Simulation summary

Calculations on the reaction O-H* + Hf(NMe2)4 → O-Hf(NMe2)3* + HNMe2 (Hf(NMe2)4 = tetrakis(dimethylamido)hafnium) at a full inhibitor layer of FC6H4NH2 (bound by FC6H4NH2 + OH* → C6H5NF* + H2O; 3.3 per nm²) on a-HfO2 slab with 6.7 surface OH per nm² (1.19 nm² supercell) with optB88-vdW//r2SCAN+rVV10 (remark: not checked against measurements; a surface atom is drawn up, over an unknown barrier; one patch of a glass that a learned potential made; the inhibitors move aside, over an unknown barrier) yield a reaction energy (from the separated reactants to the adsorbed products) of -0.67 eV and a reaction energy (from the separated reactants to the separated products) of -0.53 eV.

Calculations on (cyclopentadienyl)tris(dimethylamido)zirconium adsorbed on a full inhibitor layer of (dimethylamino)trimethylsilane (bound by SiMe3(NMe2) → SiC5H14N* + ½ H2; 2.0 per nm²) on clean W(110) (1.48 nm² supercell, gas pressure 10 Pa) with transition-state theory on optB88-vdW//r2SCAN+rVV10 (remark: not checked against measurements; with estimated vibrations) yield a log10 of the equilibrium fractional coverage by the intact molecule, ignoring reactions (250 °C) of -6.4.

With transition-state theory on optB88-vdW//r2SCAN+rVV10, we obtain for the reaction butanal → butanal* (bound by its C and its O, with one of the surface's OH pulled off it and onto the C in the product's settled form) on a-Al2O3 slab with 7.2 surface OH per nm² (1.11 nm² supercell, gas pressure 10 Pa) (remark: r2SCAN+rVV10 missed its lab check on sticking probabilities; includes a surface proton's move; one patch of a glass that a learned potential made; the slab has a lower form) a Arrhenius activation energy of the reaction from the adsorbed state (250 °C) of 1.41 eV, a log10 of the rate constant of the reaction from the adsorbed state in s⁻¹ (250 °C) of -1.9 and a log10 of the forward rate per site in s⁻¹, ignoring the reverse reaction (250 °C) of -5.2.

Calculations on the reaction MoO2(acac)* + H2 → MoHO2* + Hacac on amorphous WO3 with 4.1 OH per nm² (a model of tungsten's native oxide), carrying the product of MoO2(acac)2 → MoO2(acac)* + acac* (1.46 nm² cell) with r2SCAN+rVV10 (remark: not checked against measurements; a structure isn't fully relaxed; one patch of a glass that a learned potential made; the precursor's own reaction is doubtful) yield a reaction energy (from the separated reactants to the separated products) of 1.60 eV and a desorption energy of the gaseous product of 0.66 eV.

Calculations on the reaction Hf(NMe2)4 → C8H23HfN4* + H* (by C-H scission; Hf(NMe2)4 = tetrakis(dimethylamido)hafnium) at a full inhibitor layer of CF3C2H4SH (bound by CF3C2H4SH → C3H4SF3* + ½ H2; 5.7 per nm²), less one molecule per cell, on clean Ru(0001) (1.57 nm² supercell) with optB88-vdW//r2SCAN+rVV10 (remark: not checked against measurements; an unconfirmed saddle; the reference layer relaxed to a lower form) yield a transition-state energy (relative to the separated reactants) of 0.97 eV, an activation barrier (from the adsorbed state) of 1.72 eV and a shift of the transition-state energy by the inhibitor (inhibited less uninhibited surface, each at its best site) of 3.70 eV.

With transition-state theory on r2SCAN+rVV10, we obtain for HfCl4 adsorbed on a full inhibitor layer of 1,2-ethanedithiol (bound by ethanedithiol → C2H5S2* + ½ H2; 6.1 per nm²) on bare Cu(111) (1.48 nm² cell, gas at 10 Pa) (remark: not checked against measurements; with estimated vibrations) a log10 of the equilibrium fractional coverage by the intact molecule, ignoring reactions (250 °C) of -6.4.

With transition-state theory on optB88-vdW//r2SCAN+rVV10, we obtain for the reaction SiH3(NSi2H6) → SiH3* + NSi2H6* on clean TiN(100) surface (1.16 nm² supercell, gas pressure 10 Pa) (remark: r2SCAN+rVV10 missed its lab check on sticking probabilities; from a constrained structure, not a true saddle; with estimated vibrations) a log10 of the rate constant of the reaction from the adsorbed state in s⁻¹ (250 °C) of 12.4.

With optB88-vdW//r2SCAN+rVV10, we obtain for the reaction [C2H5O]* + HfCl4 → Cl* + [C2H5O]HfCl3 at a full inhibitor layer of ethanol (bound by EtOH → C2H5O* + ½ H2; 7.8 per nm²) on distorted cubic TaN(100), bare (1.54 nm² supercell) (remark: not checked against measurements; a structure isn't fully relaxed; from a constrained structure, not a true saddle; its electronic state is in doubt; the ideal slab's distortion is peculiar to this cell) a transition-state energy (relative to the separated reactants) of 4.36 eV and an activation barrier (from the adsorbed state) of 4.84 eV.

With optB88-vdW//r2SCAN+rVV10, we obtain for the reaction Cl* + HfCp(NMe2)3 → NMe2* + Hf(C5H5)Cl(NMe2)2 (HfCp(NMe2)3 = (cyclopentadienyl)tris(dimethylamido)hafnium) on β-Si3N4(0001) with Cl and NH coverages of 6.0 and 6.0 nm⁻² (1.50 nm² supercell) (remark: r2SCAN+rVV10 missed its lab check on barriers) an activation barrier (from the adsorbed state) of 2.69 eV and a transition-state energy (relative to the separated reactants) of 1.89 eV.

With optB88-vdW//r2SCAN+rVV10, we obtain for H2 adsorbed on Cu2O(100) with 5.6 bridging OH per nm² (a model of copper's native oxide), carrying the product of O-H* + MoO2(acac)2 → O-MoO2(acac)* + Hacac (1.43 nm² supercell) (remark: not checked against measurements; the precursor's own reaction is doubtful) a molecular adsorption energy (negative if bound) of -0.12 eV.

With HSE06-D3(BJ)//r2SCAN+rVV10, we obtain for the reaction O-H* + Hf(NMe2)4 → O-Hf(NMe2)3* + HNMe2 (Hf(NMe2)4 = tetrakis(dimethylamido)hafnium) at a full inhibitor layer of butylphosphonic acid (bound by BuPO3H2 → PC4H10O3* + H*; 2.8 per nm²) on wz-CoO(0001) with 5.7 bridging OH nm⁻², as a model of the native oxide on cobalt (1.40 nm² supercell) (remark: not checked against measurements; a product has no bond to the surface, and might desorb; a surface atom is drawn up, over an unknown barrier; other bonds change too) a reaction energy (from the separated reactants to the adsorbed products) of -1.85 eV and a reaction energy (from the separated reactants to the separated products) of -1.35 eV.

Calculations on bis(ethylcyclopentadienyl)ruthenium adsorbed on a full inhibitor layer of (dimethylamino)trimethylsilane (bound by SiMe3(NMe2) + H* → SiC3H9* + C2H7N; 2.7 per nm²) on a-MoO3 surface (4.1 OH nm⁻²) representing the native oxide of molybdenum (1.46 nm² supercell, gas pressure 10 Pa) with transition-state theory on r2SCAN+rVV10 (remark: not checked against measurements; one patch of a glass that a learned potential made; with estimated vibrations) yield a log10 of the equilibrium fractional coverage by the intact molecule, ignoring reactions (250 °C) of -7.7.

Calculations on the reaction Ru(EtCp)(NC4H4) → C11H12NRu* + H* (by C-H scission; Ru(EtCp)(NC4H4) = (ethylcyclopentadienyl)(pyrrolyl)ruthenium) on bare Co(0001) (0.84 nm² cell, gas at 10 Pa) with transition-state theory on r2SCAN+rVV10 (remark: this method missed its lab check on sticking probabilities; a higher saddle may lie on the way; crowded by its periodic images; the adsorbed molecule has a nearly broken bond) yield a Arrhenius activation energy of the reaction from the adsorbed state (250 °C) of 1.15 eV, a log10 of the prefactor of the reaction from the adsorbed state in s⁻¹ (250 °C) of 12.9 and a log10 of the rate constant of the reaction from the adsorbed state in s⁻¹ (250 °C) of 1.9.

With transition-state theory on optB88-vdW//r2SCAN+rVV10, we obtain for the reaction MoOF4 → MoF4* + O* at a full inhibitor layer of acetic acid (bound by AcOH → C2H3O* + O* + ½ H2; 3.9 per nm²) on bare Mo(110) (1.54 nm² cell, gas at 10 Pa) (remark: not checked against measurements; no saddle was found; the product can fall back, so it assumes a further step that takes 1 s; the products lie above the transition state; with estimated vibrations) a log10 of the net rate per site in s⁻¹, ignoring competing reactions (250 °C) of -1.8, a log10 of the net rate per site in s⁻¹, ignoring competing reactions (400 °C) of -3.1 and a log10 of the net rate per site in s⁻¹, ignoring competing reactions (550 °C) of -4.9.

Calculations on HfCl4 adsorbed on a full inhibitor layer of (dimethylamino)dimethyl(octyl)silane (bound by SiMe2(nOct)(NMe2) + H* → SiC10H23* + C2H7N; 2.8 per nm²), less one molecule per cell, on a-SiO2 slab with 4.1 surface OH per nm² (1.45 nm² supercell) with transition-state theory on r2SCAN+rVV10 (remark: not checked against measurements; one patch of a glass that a learned potential made; the reference layer relaxed to a lower form; the slab has a lower form; with estimated vibrations) yield a Arrhenius activation energy of molecular desorption (250 °C) of 0.96 eV, a log10 of the prefactor of molecular desorption in s⁻¹ (250 °C) of 17.5, a log10 of the rate constant of molecular desorption in s⁻¹ (150 °C) of 6.1, a log10 of the rate constant of molecular desorption in s⁻¹ (250 °C) of 8.3 and a log10 of the rate constant of molecular desorption in s⁻¹ (350 °C) of 9.7.

Calculations on the reaction Si-H* + MoO2Cl2 → Si-(MoO2Cl2·H)* on H/Si0.5Ge0.5(100)-(2×1) (two H per dimer, one on each atom) (1.22 nm² supercell) with r2SCAN+rVV10 (remark: not checked against measurements; one random arrangement of the alloy) yield a reaction energy (from the separated reactants to the adsorbed products) of -0.66 eV.

With transition-state theory on rev-vdW-DF2//r2SCAN+rVV10, we obtain for the reaction Hf(NMe2)4 → C8H23HfN4* + H* (by C-H scission; Hf(NMe2)4 = tetrakis(dimethylamido)hafnium) at a full inhibitor layer of (dimethylamino)trimethylsilane (bound by SiMe3(NMe2) → SiC5H14N* + H*; 2.7 per nm²) on clean (111) face of CoSi2 exposing a Si-Co-Si triple layer (1.10 nm² supercell, gas pressure 10 Pa) (remark: not checked against measurements; from a constrained structure, not a true saddle; with estimated vibrations) a log10 of the rate constant of the reaction from the adsorbed state in s⁻¹ (250 °C) of -32.5.

Calculations on the reaction Ru(tmm)(CO)3 → Ru(tmm)(CO)2* + CO (Ru(tmm)(CO)3 = tricarbonyl(trimethylenemethane)ruthenium) on Si(100)-(2×1) with one Si–NH2 and one Si–H per dimer and all Si–NH2 sites along the same edge of the row (1.18 nm² supercell) with optB88-vdW//r2SCAN+rVV10 (remark: r2SCAN+rVV10 missed its lab check on barriers) yield an activation barrier (from the adsorbed state) of 1.62 eV and a transition-state energy (relative to the separated reactants) of 0.99 eV.

Calculations on the reaction O-H* + AlMe3 → O-AlMe2* + CH4 (AlMe3 = trimethylaluminium) on disordered RuO2 layer on Ru(0001), with 3.8 OH per nm² (a model of ruthenium's native oxide) (1.57 nm² cell) with r2SCAN+rVV10 (remark: one patch of a glass that a learned potential made; the reference surface relaxed to a lower form) yield a Bader charge of the reacting Al atom at the transition state of 2.44 e and a Bader charge of the reacting C atom at the transition state of -0.64 e.